First-principles data

PET-OMat-S (machine-learned potential) gives a neutral vacant Hf site (site 1 of 2) in ordered Hf0.75Zr0.25O2 (space group P2/m, monoclinic) (pure-element reservoirs, 24-atom supercell) a formation energy of 16.97 eV.